DFT results

According to LDA, trigonal BaIrPdO6 [P312, No. 149] (-0.8% biaxial strain in the (0001) plane) has a N(E) within ~0.2 eV of EF of 0.587 states/eV per atom, a spin polarization near EF of 6.78 % and a largest on-site spin moment of 1.065 μB. According to optB88-vdW, LaIr2B2N [I4/mmm] (+0.8% uniaxial strain along [001]) has a N(E) within ~0.2 eV of EF of 0.186 states/eV per atom, an E_strained − E_unstrained of 0.469 meV per atom and a tension-positive uniaxial stress of 1.734 GPa. According to MS-B86bl, hexagonal barium silicide [P6/mmm, No. 191] (-1% biaxial strain in the (11-20) plane) has a N(E) within ~0.2 eV of EF of 0.549 states/eV per atom, a Fermi-surface average of vF of 5.804 10⁵ m/s, an E_strained − E_unstrained of 1.221 meV per atom and a mean in-plane normal stress in the tension-positive convention of -0.854 GPa. At the PBEsol level, tetragonal Ir2PtNi [I-4m2, No. 119] (+1.5% biaxial strain in the (001) plane, other dimensions held) shows a N(E) within ~0.2 eV of EF of 1.214 states/eV per atom, a Fermi-surface average of vF of 3.292 10⁵ m/s, an E_strained − E_unstrained of 13.34 meV per atom and a mean in-plane normal stress in the tension-positive convention of 10.06 GPa. At the OFR2 level, trigonal SnPt2Se6 [P-3m1, No. 164] (+1.5% biaxial strain in the (0001) plane, other dimensions held) shows a N(E) within ~0.2 eV of EF of 0.112 states/eV per atom. At the HSE06 level, orthorhombic VIr3 [Pmmn, No. 59] shows a N(E) within ~0.2 eV of EF of 0.448 states/eV per atom. At the vdW-DF3-opt1 level, orthorhombic LaNi4Sn [Cmmm, No. 65] shows a N(E) within ~0.2 eV of EF of 0.750 states/eV per atom. According to HSE06, hexagonal Zr6GaSi [P-6m2, No. 187] has a N(E) within ~0.2 eV of EF of 0.452 states/eV per atom. At the MS2 level, tetragonal Ba2SrInC [P4/mmm, No. 123] shows a N(E) within ~0.2 eV of EF of 1.628 states/eV per atom. According to HISS, orthorhombic V4ReMo3 [Fmmm, No. 69] has a N(E) within ~0.2 eV of EF of 0.478 states/eV per atom. At the HSE06 level, L12 TiIr3 [Pm-3m] (+2% biaxial strain in the (111) plane, other dimensions held) shows a N(E) within ~0.2 eV of EF of 0.514 states/eV per atom, a Fermi-surface average of vF of 5.477 10⁵ m/s, an E_strained − E_unstrained of 28.06 meV per atom and a mean in-plane normal stress in the tension-positive convention of 15.05 GPa. At the HSE06 level, orthorhombic cobalt diboride [Pmmn, No. 59] shows a N(E) within ~0.2 eV of EF of 0.427 states/eV per atom. According to HISS, orthorhombic ZrNb2WP4 [Pmm2, No. 25] has a N(E) within ~0.2 eV of EF of 0.212 states/eV per atom. At the AM05 level, GaAlO2 [R-3m] (-1.2% uniaxial strain along [1-100]) shows a N(E) within ~0.2 eV of EF of 0.019 states/eV per atom, an E_strained − E_unstrained of 1.579 meV per atom and a tension-positive uniaxial stress of -3.813 GPa. According to r²SCAN+SOC, orthorhombic Ti2AlSiGe [Imm2, No. 44] has a N(E) within ~0.2 eV of EF of 0.491 states/eV per atom. At the HSE06 level, cubic Y2Sc6N [Fm-3m, No. 225] shows a N(E) within ~0.2 eV of EF of 1.231 states/eV per atom. According to PBEsol, HfZr3B4 [Cm] has a N(E) within ~0.2 eV of EF of 0.709 states/eV per atom. According to TPSS, rock-salt scandium monosulphide has a N(E) within ~0.2 eV of EF of 0.518 states/eV per atom and a Fermi-surface average of vF of 7.474 10⁵ m/s. According to HSE06, tetragonal V2Pb [I4/mmm, No. 139] has a N(E) within ~0.2 eV of EF of 0.465 states/eV per atom, a Fermi-surface average of vF of 4.066 10⁵ m/s, an arithmetic mean of the Voigt and Reuss shear moduli of 58.83 GPa, a VRH-averaged elastic modulus E of 156.1 GPa, a C11 of 229.7 GPa and a C12 of 148.8 GPa. At the WC level, cubic Cu7Ge [Fm-3m, No. 225] (remark: doubtful: the k-mesh, or the interpolation on it, may be too coarse) shows a N(E) within ~0.2 eV of EF of 0.271 states/eV per atom. According to LAK, tetragonal PdNi4Zn5 [P4/mmm, No. 123] has a N(E) within ~0.2 eV of EF of 0.328 states/eV per atom. According to PBEsol+D3(BJ), cubic Ca6InGaO2 [Fm-3m, No. 225] has a N(E) within ~0.2 eV of EF of 0.736 states/eV per atom. At the WC level, tetragonal Sr2Mg2SiGe [P4mm, No. 99] shows a N(E) within ~0.2 eV of EF of 0.102 states/eV per atom. At the TM level, monoclinic InGaAsSb [P21/m, No. 11] shows a N(E) within ~0.2 eV of EF of 0.396 states/eV per atom. According to r²SCAN+rVV10, Nb2ZnC [P63/mmc] has a N(E) within ~0.2 eV of EF of 0.330 states/eV per atom. According to HSE12s, tetragonal TaNbGe [I4mm, No. 107] (on the lattice of TaNbSn) has a N(E) within ~0.2 eV of EF of 0.360 states/eV per atom and a Fermi-surface average of vF of 5.875 10⁵ m/s. At the LDA (VWN) level, hexagonal Ta2HfB6 [P6/mmm, No. 191] shows a N(E) within ~0.2 eV of EF of 0.257 states/eV per atom. At the PBEsol level, CsCl-type cobalt monosilicide [Pm-3m, No. 221] shows a N(E) within ~0.2 eV of EF of 0.896 states/eV per atom, a Fermi-surface average of vF of 2.575 10⁵ m/s, a spin polarization near EF of -54.35 % and a largest on-site spin moment of 0.482 μB. At the HSE06+D3(BJ) level, HfTi2Te6 [P-31m] (-1% biaxial strain in the (0001) plane) shows a N(E) within ~0.2 eV of EF of 0.291 states/eV per atom, an E_strained − E_unstrained of 1.983 meV per atom and a mean in-plane normal stress in the tension-positive convention of -1.114 GPa. According to PBEsol+SOC, cubic Co3Si [Pm-3m, No. 221] has a N(E) within ~0.2 eV of EF of 1.642 states/eV per atom, a largest on-site spin moment of 0.926 μB and a maximum magnitude of the site-projected orbital moment of 0.066 μB. At the rMS-RPBEl level, NbMo2Si6 [C222] shows a N(E) within ~0.2 eV of EF of 0.273 states/eV per atom. According to optB86b-vdW, tetragonal Sc4CS3 [I4/mmm, No. 139] has a N(E) within ~0.2 eV of EF of 0.367 states/eV per atom.